transition-state theory on rev-vdW-DF2//r2SCAN+rVV10 predicts that the reaction O-SiH(NMe2)2* → O-SiH2(NMe2)* + MeN=CH2 (β-hydride elimination; following O-H* + SiH(NMe2)3 → O-SiH(NMe2)2* + HNMe2; the grafted Si is bonded to one O of the surface) on α-cristobalite SiO2(101) with 4.9 single silanols per nm² (1.63 nm² cell) (remark: not checked against measurements; a lower path may exist) has a log10 of the rate constant of crossing the barrier in s⁻¹ (100 °C) of -25.8, a log10 of the rate constant of crossing the barrier in s⁻¹ (200 °C) of -17.7, a log10 of the rate constant of crossing the barrier in s⁻¹ (300 °C) of -12.5 and a log10 of the rate constant of crossing the barrier in s⁻¹ (400 °C) of -8.8. transition-state theory on r2SCAN+rVV10 predicts that the reaction CH3* + H* → CH4(g) (recombinative desorption) at two neighbouring rebonded atoms at a step's foot (Si-CH3 and Si-H) on otherwise Cl-covered Si(001)-2×1 with rebonded SB steps (4.73 nm² cell) (remark: this method missed its lab check on barriers; a state with two lone dangling bonds may have a lower, spin-polarized form) has a log10 of the rate constant of crossing the barrier in s⁻¹ (400 °C) of -8.6, a log10 of the rate constant of crossing the barrier in s⁻¹ (600 °C) of -3.6, a log10 of the rate constant of crossing the barrier in s⁻¹ (800 °C) of -0.4 and a log10 of the rate constant of crossing the barrier in s⁻¹ (1000 °C) of 1.8. transition-state theory on HSE06-D3(BJ)//r2SCAN+rVV10 gives the reaction SiH2Cl* → SiH* + HCl(g) (elimination from an adsorbed fragment; the group's Cl leaves with one of its own H atoms) at two bonded surface atoms (Ge-SiH2Cl and Ge-H) on Si(110) with H termination away from the reaction site (cell cross-section 1.25 nm² parallel to the surface) (remark: not checked against measurements; the products lie above the transition state) a log10 of the rate constant of crossing the barrier in s⁻¹ (400 °C) of -6.5, a log10 of the rate constant of crossing the barrier in s⁻¹ (600 °C) of -1.9, a log10 of the rate constant of crossing the barrier in s⁻¹ (800 °C) of 1.0 and a log10 of the rate constant of crossing the barrier in s⁻¹ (1000 °C) of 3.0. transition-state theory on ωB97M-V//r2SCAN+rVV10 gives the reaction Ge-H* + Hf(NMe2)4 → Ge-Hf(NMe2)3* + HNMe2 (ligand exchange on a hydrogen-ended surface) on H-passivated Ge(100)-(2×1), each dimer atom bonded to one H (cell cross-section 1.28 nm² parallel to the surface) (remark: not checked against measurements) a log10 of the rate constant of crossing the barrier in s⁻¹ (from the adsorbed state, 100 °C) of 5.9, a log10 of the rate constant of crossing the barrier in s⁻¹ (from the adsorbed state, 200 °C) of 7.3, a log10 of the rate constant of crossing the barrier in s⁻¹ (from the adsorbed state, 300 °C) of 8.3 and a log10 of the rate constant of crossing the barrier in s⁻¹ (from the adsorbed state, 400 °C) of 8.9. transition-state theory on rev-vdW-DF2//r2SCAN+rVV10 predicts that the reaction O-H* + Si(nPr)Cl3 → O-Si(nPr)Cl2* + HCl (first ligand exchange) on hydroxylated α-Al2O3(0001), with 15.3 bridging OH per nm² (1.37 nm² cell) (remark: r2SCAN+rVV10 missed its lab check on barriers) has a log10 of the rate constant of crossing the barrier in s⁻¹ (from the adsorbed state, 100 °C) of -3.2, a log10 of the rate constant of crossing the barrier in s⁻¹ (from the adsorbed state, 200 °C) of -0.1, a log10 of the rate constant of crossing the barrier in s⁻¹ (from the adsorbed state, 300 °C) of 1.9 and a log10 of the rate constant of crossing the barrier in s⁻¹ (from the adsorbed state, 400 °C) of 3.4. transition-state theory on r2SCAN+rVV10 gives the etch step *IrBr2 + *Br → IrBr3(g) (the Ir is an adatom, and takes Br from the terrace) on Ir(111) with 1.0×10¹⁴ Br/cm² on its terrace (simulation cell with a 1.02 nm² cross-section parallel to the surface) (remark: not checked against measurements; a higher saddle may lie on the way; the products lie above the transition state) a log10 of the rate constant of crossing the barrier in s⁻¹ (25 °C) of 6.9, a log10 of the rate constant of crossing the barrier in s⁻¹ (250 °C) of 9.5 and a log10 of the rate constant of crossing the barrier in s⁻¹ (600 °C) of 10.8. transition-state theory on ωB97M-V//r2SCAN+rVV10 gives the reaction O-H* + AlEt3 → O-AlEt2* + C2H6 (first ligand exchange) on hydroxylated monoclinic HfO2(-111), with 2.3 terminal OH and 2.3 bridging OH per nm² (1.31 nm² cell) (remark: r2SCAN+rVV10 missed its lab check on barriers; other bonds change too) a log10 of the rate constant of crossing the barrier in s⁻¹ (from the adsorbed state, 100 °C) of 5.4, a log10 of the rate constant of crossing the barrier in s⁻¹ (from the adsorbed state, 200 °C) of 6.9, a log10 of the rate constant of crossing the barrier in s⁻¹ (from the adsorbed state, 300 °C) of 7.9 and a log10 of the rate constant of crossing the barrier in s⁻¹ (from the adsorbed state, 400 °C) of 8.6.